Computed values

gold sesquioxide (Au2O3) in Fdd2, C substituting for O, 16b site (0.02, 0.33, 0.13), in equilibrium with the compound's decomposition products / r²SCAN with HSE06 band edges (remark: further charges may be stable) / formation energy with Fermi level in mid gap 6.80 eV